We ran HSE06 on Mg2CdP2 (magnesium cadmium phosphide) in #156 and found that its calculated minimum vertical gap between the valence and conduction bands is 1.67 eV and its calculated Eg (with SOC) is 1.41 eV.

When BiNiPoO6 in #163 is calculated with HSE06, the calculated minimum vertical gap between the valence and conduction bands is 0.79 eV.

When Sr2HgP2 (strontium mercury phosphide) in #36 is calculated with r²SCAN+rVV10, the calculated minimum vertical gap between the valence and conduction bands is 0.71 eV and the calculated Eg (with SOC) is 0.72 eV.

We ran GW (G0W0@r²SCAN) on monoclinic InTaO4 and found that its calculated minimum vertical gap between the valence and conduction bands is 5.91 eV, its QP renormalization factor Z_VBM is 0.77, its quasiparticle renormalization factor Z at the CBM is 0.82, its calculated Eg (with SOC) is 5.70 eV and its calculated min. direct gap (incl. SOC) is 5.90 eV.